We ran rev-vdW-DF2 on the band of the Si-H stretch of SiH bonded to three Si (5 modes per cell) at the reacting site before the step Si-H* + MoCl5 → Si-MoCl4* + HCl on H-saturated Si(100)-2×1 (two H per dimer, one on each Si) (simulation cell of 1.2 nm²) and found that its harmonic band position averaged over modes with intensities as weights is 2082 cm⁻¹.

When the band of the bend of NH bonded to two Si (the higher in wavenumber of 2 such; one mode per cell) at the reacting site before the step N-H* + SiMe2(NMe2)2 → N-SiMe(NMe2)2* + CH4 on NH2/NH-terminated β-Si3N4(0001) (6.0 NH2 nm⁻², 6.0 NH nm⁻²) (simulation cell of 1.5 nm²) is calculated with rev-vdW-DF2 (remark: such values missed their lab check in r2SCAN+rVV10), the ω_harm is 1188 cm⁻¹.

When the band of the bend of OH bonded to Si (the 3rd highest in wavenumber of 3 such; one mode per cell) at the reacting site after the step O-H* + Hf(NEtMe)4 → O-Hf(NEtMe)3* + HNEtMe on OH-terminated amorphous SiO2 (4.1 OH nm⁻²) (simulation cell of 1.5 nm²) is calculated with rev-vdW-DF2 (remark: such values missed their lab check in r2SCAN+rVV10; one small patch, and a learned potential made the glass; the product may have lower forms), the ω_harm is 1059 cm⁻¹.

When a complex of a substitutional F impurity at the C site and a substitutional B impurity at the C site (F_{C}–B_{C}) in 4H-silicon carbide (4H polytype, charge +2, Cs symmetry, local vibrational mode: the highest of 2, mainly a stretch of Si-B) is calculated with HSE06 at r²SCAN's lattice (remark: may lie within the host's longitudinal optical band), the harmonic vibrational wavenumber is 997 cm⁻¹.

When the band of the symmetric Mo-O stretch of O bonded to Mo (one mode per cell) at the reacting site after the step Ge-H* + MoO2Cl2 → Ge-MoO2Cl* + HCl on Ge(100)-(2×1), with one H on each dimer atom (1.3 nm² cell) is calculated with DFT-PBEsol (remark: the product may have lower forms), the ω_harm is 996 cm⁻¹.

We ran PBEsol at r²SCAN's lattice on C on O's site next to Sn on Ga's site in β-Ga2O3 in C2/m (charge -1, at a 4-fold site of O and a 6-fold site of Ga, C1 symmetry, local vibrational mode: the only one, mainly a stretch of Ga-C) (remark: its lab check passed, but had no case like this) and found that its harmonic vibrational wavenumber is 892 cm⁻¹.

When the O self-interstitial (O_{i}) in alpha-alumina (charge -2, C2 symmetry, local vibrational mode: the highest of 2) is calculated with PBEsol at r²SCAN's lattice (remark: its lab check passed, but had no case like this), the vibrational wavenumber in the harmonic approximation using a cell with 80 sites and a single k point is 950 cm⁻¹.

When Fe on Ga's site next to interstitial N in wurtzite GaN in P63mc (charge -1, Cs symmetry, local vibrational mode: the 3rd highest of 3, in a phonon gap) is calculated with RPBE at r²SCAN's lattice (remark: its lab check passed, but had no case like this), the harmonic vibrational wavenumber is 459 cm⁻¹.

When the band of the O-H stretch of OH bonded to Hf (one mode per cell) at the reacting site before the step O-H* + WF6 → O-WF5* + HF on hydroxylated monoclinic HfO2(-111), with 2.3 terminal OH and 2.3 bridging OH per nm² (1.3 nm² cell) is calculated with r²SCAN+rVV10 (remark: such values missed their lab check in r2SCAN+rVV10), the ω_harm is 3809 cm⁻¹, the Morse-estimated fundamental ν01 is 3623 cm⁻¹ and the ν̃_harm with H replaced by ²H is 2772 cm⁻¹.

When interstitial N in InGaZnO4 in P2/m (Ga and Zn ordered in rows, charge +3, C1 symmetry, local vibrational mode: the highest of 3 found about its light atoms, mainly a stretch of O-N) is calculated with RPBE at r²SCAN's lattice (remark: its lab check passed, but had no case like this; further local modes may be missing), the harmonic vibrational wavenumber is 1281 cm⁻¹.

When the band of the bend of OH bonded to three In (the higher in wavenumber of 2 such; one mode per cell) at the reacting site before the step O-H* + MoO2Cl2 → O-MoO2Cl* + HCl on hydroxylated (111) surface of bixbyite In2O3 with a bridging OH density of 3.4 nm⁻² (simulation cell of 1.8 nm²) is calculated with r²SCAN+rVV10 (remark: such values missed their lab check in r2SCAN+rVV10), the ω_harm is 641 cm⁻¹ and the ν̃_harm with H replaced by ²H is 487 cm⁻¹.

When gaseous GeHBr2 (name: dibromogermyl radical) is calculated with ωB97X-D3(BJ), the harmonic vibrational frequency of mode 1 of 6 (ascending order) is 95 cm⁻¹, the harmonic vibrational frequency of mode 2 of 6 (ascending order) is 302 cm⁻¹, the harmonic vibrational frequency of mode 3 of 6 (ascending order) is 333 cm⁻¹, the harmonic vibrational frequency of mode 4 of 6 (ascending order) is 572 cm⁻¹, the harmonic vibrational frequency of mode 5 of 6 (ascending order) is 653 cm⁻¹ and the harmonic vibrational frequency of mode 6 of 6 (ascending order) is 2083 cm⁻¹.